Relaxed structures from a DFT study of the aqueous cleavage of the Ti-N bond of Ti(OH)3-NHTi(OH)3 (a cluster model of the oxidised surface of a nitride of Ti) by HO2⁻ (keeping its O-O bond); 3 further explicit waters

They can include metastable forms and fragments. Learned potentials proposed many of the starting structures.

An intermediate (14 H, 1 N, 11 O and 2 Ti atoms, charge -1, singlet), relaxed in B3LYP-D4 in a continuum of water:
28
pbc="F F F"
O 2.58 -0.222 1.014
Ti 1.446 1.175 0.348
O 1.534 0.479 -1.494
O 2.296 2.585 0.599
N 0.109 0.758 1.942
Ti -1.114 -0.992 1.61
O -2.08 0.252 0.489
O -1.682 -2.442 0.063
O 0.497 -1.905 1.498
O -1.688 -0.82 3.387
O -2.304 -1.951 2.702
O -0.206 -1.577 -1.99
O -0.414 2.028 -0.386
O 0.01 1.933 -3.124
H 3.245 -0.007 1.684
H 2.411 0.187 -1.785
H -1.156 -2.183 -0.75
H -0.503 1.552 2.149
H -2.732 -0.107 -0.13
H 0.434 -0.847 -1.774
H 1.347 -1.409 1.411
H 0.659 0.607 2.792
H -2.614 -2.443 -0.204
H 0.329 -2.266 -2.411
H -0.432 2.138 -1.364
H -1.159 1.391 -0.146
H 0.488 2.708 -3.457
H 0.7 1.374 -2.671

An intermediate (14 H, 1 N, 11 O and 2 Ti atoms, charge -1, singlet), relaxed in B3LYP-D4 in a continuum of water:
28
pbc="F F F"
O 2.528 1.308 0.309
Ti 1.212 0.825 1.627
O 1.614 1.707 2.977
O -0.664 -0.093 2.279
N -0.237 1.914 0.504
Ti -1.311 0.913 -1.022
O -2.078 2.152 -1.818
O -2.398 0.102 0.35
O -1.117 -2.978 -0.896
O 1.337 1.515 -2.044
O 0.402 0.424 -1.873
O -1.923 -0.816 -2.185
O 1.337 -1.901 -0.753
O 1.794 -1.024 1.788
H 3.078 2.084 0.492
H 1.091 -1.042 -1.179
H -1.415 -0.076 1.603
H 0.252 2.714 0.092
H -1.686 -1.676 -1.719
H -3.255 0.495 0.572
H -1.512 -2.995 -0.01
H 2.713 -1.156 2.066
H -0.934 2.321 1.135
H 1.551 -1.652 0.183
H -0.538 -1.02 2.535
H 1.858 1.475 -1.187
H -1.515 -0.87 -3.064
H -0.183 -2.649 -0.762

An intermediate (14 H, 1 N, 11 O and 2 Ti atoms, charge -1, singlet), relaxed in B3LYP-D4 in a continuum of water:
28
pbc="F F F"
O -0.002 -0.805 -2.121
Ti -0.273 1.122 -1.704
O -0.848 2.227 -0.249
O -2.34 0.502 -1.885
N 1.601 0.93 -0.786
Ti 1.861 -0.3 1.036
O 0.413 0.768 1.692
O 1.866 -1.235 2.67
O 3.562 0.439 1.224
O 0.746 -1.782 0.018
O 2.201 -1.789 -0.122
O -0.039 2.062 -3.054
O -1.736 -0.734 2.237
O -2.807 -1.429 -0.153
H 0.394 -1.434 -0.928
H -0.689 3.182 -0.293
H -2.557 -0.229 -1.224
H 2.288 0.596 -1.467
H -0.026 1.388 1.064
H 1.207 -1.06 3.357
H 4.01 0.904 0.502
H 1.906 1.876 -0.539
H -0.914 -0.189 2.07
H -0.688 -1.286 -2.605
H -1.426 -1.516 2.717
H -2.982 1.211 -1.725
H -2.334 -2.219 -0.455
H -2.394 -1.2 0.724

An intermediate (14 H, 1 N, 11 O and 2 Ti atoms, charge -1, singlet), relaxed in B3LYP-D4 in a continuum of water:
28
pbc="F F F"
O -2.278 0.36 -0.955
Ti -0.593 1.346 -1.133
O -0.724 2.202 0.576
O -0.824 2.479 -2.324
N 0.15 -0.51 -1.939
Ti 0.656 -1.936 -0.456
O 0.087 -2.141 1.399
O 1.1 -3.378 -1.143
O 1.571 1.498 -0.874
O -1.587 -2.04 -0.661
O -2.27 -2.587 0.482
O 2.263 -0.958 -0.116
O 1.555 3.54 0.97
O -0.588 0.227 2.567
H -1.968 -1.072 -0.759
H -2.946 0.478 -1.646
H -0.71 1.543 1.31
H 0.993 -0.344 -2.496
H -0.338 -0.641 2.158
H 0.574 -2.743 1.982
H 1.96 0.638 -0.544
H -0.544 -0.875 -2.597
H 1.901 3.327 1.849
H 3.1 -1.286 -0.476
H 1.802 2.196 -0.216
H 0.638 3.145 0.947
H -1.463 0.074 2.954
H -1.517 -2.542 1.14

The products' complex (14 H, 1 N, 11 O and 2 Ti atoms, charge -1, singlet), relaxed in B3LYP-D4 in a continuum of water:
28
pbc="F F F"
O -0.232 0.638 2.975
Ti 1.663 -1.036 -0.101
O -0.043 -1.607 -0.598
O 1.613 0.5 0.946
N 1.075 -2.166 1.824
Ti -1.077 1.804 -1.792
O 0.036 2.269 -0.436
O -2.68 1.341 -0.849
O -1.538 3.347 -2.702
O 0.064 0.914 -3.06
O -1.05 0.076 -2.587
O -1.922 -0.428 1.128
O 3.145 -2.162 -0.046
O 2.08 -0.266 -1.707
H 1.771 -2.087 2.57
H -0.406 -1.122 -1.378
H 1.064 0.535 1.769
H 0.956 -3.165 1.638
H -2.243 0.262 0.497
H -3.312 0.752 -1.288
H -1.941 3.34 -3.584
H 0.635 1.65 0.058
H -0.458 1.566 3.133
H 0.19 -1.835 2.215
H -1.273 -0.932 0.584
H 3.398 -2.713 0.709
H 1.407 0.217 -2.257
H -0.922 0.306 2.34

The products' complex (14 H, 1 N, 11 O and 2 Ti atoms, charge -1, singlet), relaxed in B3LYP-D4 in a continuum of water:
28
pbc="F F F"
O 1.453 0.468 2.28
Ti 1.349 -0.497 0.563
O 0.806 -1.398 -0.925
O 3.083 -1.145 0.676
N 0.678 -2.267 1.796
Ti -1.506 0.6 -2.752
O -2.491 0.235 -1.13
O -0.301 1.793 -2.121
O -2.715 1.509 -3.825
O -0.568 -0.5 -3.987
O -1.107 -1.265 -2.852
O -0.762 0.034 0.882
O -0.491 2.198 2.605
O 1.614 1.146 -0.422
H 1.07 -2.251 2.74
H 0.1 -1.412 -1.619
H 3.633 -1.008 1.462
H 0.95 -3.156 1.372
H -2.933 -0.625 -1.074
H 0.441 1.563 -1.48
H -3.297 1.07 -4.465
H 0.33 1.624 2.626
H -0.887 0.835 1.438
H -0.34 -2.28 1.895
H -1.389 0.119 0.106
H -0.916 2.072 3.467
H 2.348 0.632 2.61
H 1.846 1.906 0.133

The products' complex (14 H, 1 N, 11 O and 2 Ti atoms, charge -1, singlet), relaxed in B3LYP-D4 in a continuum of water:
28
pbc="F F F"
O 1.141 -1.841 -0.502
Ti -0.469 -0.99 -0.732
O 0.155 0.728 -1.194
O -1.01 -1.073 1.013
N -2.555 -0.103 -1.093
Ti 2.163 0.616 2.146
O -1.845 -0.994 -4.387
O 2.282 1.281 0.452
O -0.835 2.572 0.771
O 1.15 -0.913 2.675
O 2.331 -1.28 1.879
O 3.7 1.098 3.043
O 0.795 1.726 2.884
O -1.134 -2.208 -2.002
H -0.013 1.117 -2.067
H -0.549 1.968 0.056
H -0.27 -1.066 1.677
H -2.7 0.748 -0.546
H -3.298 -0.756 -0.833
H 3.889 0.841 3.959
H -0.267 2.309 1.532
H -2.708 0.139 -2.075
H -1.571 -1.432 -3.547
H 1.583 1.127 -0.23
H -1.204 -0.277 -4.507
H 0.142 1.328 3.477
H -0.562 -2.971 -2.183
H 1.66 -1.693 0.332

The reactants' complex (14 H, 1 N, 11 O and 2 Ti atoms, charge -1, singlet), relaxed in B3LYP-D4 in a continuum of water:
28
pbc="F F F"
O 1.098 0.752 2.394
Ti -0.777 0.534 2.105
O -1.525 1.206 3.434
O -2.548 0.11 0.853
N -0.632 1.953 0.53
Ti 0.206 1.249 -1.292
O 0.271 2.633 -2.216
O 1.808 0.871 -0.287
O -1.379 0.149 -1.502
O 2.633 -1.626 -0.398
O 1.807 -2.187 -1.441
O -0.592 -2.308 -0.404
O 1.104 -0.018 -2.846
O -0.739 -1.41 2.142
H 1.401 1.404 3.042
H -2.253 0.085 -0.106
H -2.93 -0.762 1.04
H -0.049 2.727 0.862
H -0.155 -1.818 2.799
H 1.7 0.92 0.692
H 1.416 -0.879 -2.454
H -0.607 -2.04 0.555
H -1.542 2.372 0.318
H -0.943 -1.516 -0.871
H 1.878 0.379 -3.275
H 2.342 -0.655 -0.373
H 0.909 -2.312 -0.988
H -1.904 0.186 -2.315

The reactants' complex (14 H, 1 N, 11 O and 2 Ti atoms, charge -1, singlet), relaxed in B3LYP-D4 in a continuum of water:
28
pbc="F F F"
O 0.974 -0.166 2.048
Ti -0.932 -0.302 1.697
O -1.664 -0.288 3.186
O -2.622 -0.217 0.336
N -0.811 1.68 0.925
Ti -0.02 1.839 -1.062
O 0.222 3.427 -1.483
O 1.752 1.46 0.143
O -1.838 1.347 -1.549
O 1.059 -1.846 -1.767
O -0.315 -2.263 -1.617
O 2.531 -1.988 0.636
O 0.801 0.689 -2.368
O -0.82 -2.092 0.951
H 1.264 0.084 2.937
H -2.075 1.275 -2.485
H -2.899 -1.094 0.03
H -0.246 2.232 1.576
H -0.312 -2.744 1.455
H 1.572 0.835 0.913
H 1.499 1.028 -2.946
H 2.024 -1.982 -0.204
H -1.733 2.125 0.921
H 2.018 -1.376 1.211
H 2.484 1.067 -0.359
H 0.975 -0.869 -2.009
H -0.473 -2.191 -0.622
H -2.416 0.334 -0.494
